Calculated properties

Task: estimate the rMS-RPBEl result for CdHOF (space group Pmn2_1, orthorhombic).
Answer: heat of formation -1.33 eV/atom